Crystal & Symmetry & Case & Method & Remark & Result \\
\hline
Ag₃GeS₄ & I4̄2m & Se atom occupying a S lattice site, 1 out of 16 & r2SCAN meta-GGA & - & lattice parameter along the a axis 5.671 Å; lattice parameter c 11.22 Å; mean dopant–neighbour distance over the 4 closest atoms 2.562 Å; atomic volume change ΔΩ/Ω_0 0.866 % \\
Hf7TiC8 & C2/m & - & optB86b-vdW & - & density of electronic states g(E) within roughly 0.4 eV on either side of the Fermi level 0.149 states/eV per atom \\
cubic Laves phase YCo₂ & - & Sr atom occupying an Y lattice site, 25% Sr substitution & r²SCAN+SOC & - & density of electronic states g(E) within roughly 0.4 eV on either side of the Fermi level 0.841 states/eV per atom; net μ_spin per cell 8.637 Bohr magnetons; maximum local spin moment 1.474 Bohr magnetons; maximum on-site orbital magnetic moment (absolute value) 0.085 Bohr magnetons \\
Mg₂ScCu & I4/mmm & - & DFT (PBEsol) & without LO-TO splitting & highest phonon wavenumber at q = 0 (without LO–TO splitting) 263 cm⁻¹ \\
CoSn₈ & P6̄2m & - & DFT (PBEsol) & - & compression modulus 55 GPa \\
MgLaYAg & P4mm & Pb atom occupying a Mg lattice site, 1 out of 8 & PET-MAD-S 1.6 (machine-learned potential) & - & ΔE_sub -1.40 eV \\
PtBiAs & P2₁3 & - & DFT (PBEsol) & - & formation enthalpy -0.35 eV per atom \\
SrTiSn₃ & P6₃/mmc & (112̄0)-oriented surface, 3.5 Å thick film & r²SCAN+SOC & - & density of electronic states g(E) within roughly 0.2 eV on either side of the Fermi level 1.150 states/eV per atom \\